binary-encounter-Bethe (BEB) theory on Hartree-Fock orbitals with an ωB97M-V threshold predicts that gaseous AlMe3(CO) (name: carbonyltrimethylaluminium) (remark: not checked against measurements) has a peak total electron-impact ionization cross section of 15.0 Å² and an electron energy at the peak of the ionization cross section of 72 eV.

binary-encounter-Bethe (BEB) theory on Hartree-Fock orbitals with an ωB97M-V threshold gives gaseous W(tBu)F5 (name: (tert-butyl)pentafluorotungsten) (remark: not checked against measurements; Hartree-Fock's electronic state may differ from DFT's) a peak total electron-impact ionization cross section of 17.3 Å² and an electron energy at the peak of the ionization cross section of 99 eV.

binary-encounter-Bethe (BEB) theory on Hartree-Fock orbitals with an ωB97M-V threshold predicts that gaseous N2O (name: nitrous oxide) has a peak total electron-impact ionization cross section of 3.96 Å².

binary-encounter-Bethe (BEB) theory on Hartree-Fock orbitals with an ωB97M-V threshold predicts that gaseous SiMe2Et (name: ethyldimethylsilicon) (remark: not checked against measurements) has a peak total electron-impact ionization cross section of 15.1 Å² and an electron energy at the peak of the ionization cross section of 69 eV.